Calculated properties

C4 Ge2 Pb1 Si5 (space group P3m1, No. 156) by SevenNet-0 (machine-learned potential) (remark: doubtful: it relaxed to a cell whose proportions differ from the given one's by over 8%) -> softest optical mode frequency at q = 0 (negative if unstable) 35.15 cm⁻¹
Al2 La2 S1 (space group R-3m, No. 166), on the lattice of La2Al2Se by rSCAN -> DOS near EF (about ±0.2 eV) 0.405 states/eV per atom